Simulation summary

[r2SCAN+rVV10] C13H15NOS2 (space group P21): bulk modulus = 10 GPa
[DFT (r2SCAN)] MgIn2Ga2 (space group P4/mbm): electric field gradient (EFG) Vzz at magnesium nuclei = 1.33 ×10²¹ V/m², EFG asymmetry parameter η at the Mg site = 0.00, Mg quadrupolar coupling magnitude = 6.39 MHz, max. NQR freq. (Mg) = 1.92 MHz, electric field gradient (EFG) Vzz at indium nuclei = -4.10 ×10²¹ V/m², EFG asymmetry parameter η at the In site = 0.79
[DFT (r2SCAN)] NaCa2C3H (space group P4/mbm): nearest-neighbour spacing d(C–C) = 1.33 Å, shortest Na–H bond length = 1.94 Å, shortest Ca–H bond length = 2.54 Å
[DFT (r2SCAN)] Mg4IrIn3 (space group P4/mmm): average volume per atom = 20.6 Å³ per atom
[DFT (r2SCAN)] Ta3V2W3 (space group Immm): elastic stiffness constant C11 = 366 GPa, elastic stiffness constant C12 = 159 GPa, elastic stiffness constant C13 = 147 GPa, elastic stiffness constant C22 = 372 GPa, elastic stiffness constant C23 = 176 GPa, elastic stiffness constant C33 = 325 GPa
[DFT (r2SCAN)] Ca2ZnIrO6 (space group C2/m): Ir spin moment magnitude (with SOC) = 1.06 μ_B, O spin moment magnitude (with SOC) = 0.16 μ_B
[r2SCAN+U shifted to the HSE06 gap] Na2Li3CoO4 (space group Pnnm): refractive index in the long-wavelength limit = 1.75, electronic dielectric constant = 3.07, refractive index at a wavelength of 589 nm = 1.80, birefringence in the long-wavelength limit = 0.049, birefringence at 589 nm = 0.059, Abbe number = 19
[r2SCAN+rVV10 shifted to the HSE06 gap] SiH3F (space group P21/c): n (λ = 589 nm, E at 4° to c) = 1.47, refractive index n along [010] at λ = 589 nm = 1.51, index of refraction at 589 nm approximately perpendicular to the bc-plane = 1.51